Task: estimate the DFT-PBEsol result for a costibite cobalt antimony sulfide(100) slab (t_film = 3.6 Å).
Answer: electron affinity 4.60 eV

Q: What does revPBE give for a GaAl2P3(11-20) slab (P3m1) (t_film = 9.7 Å)?
A: The electron affinity is 4.42 eV.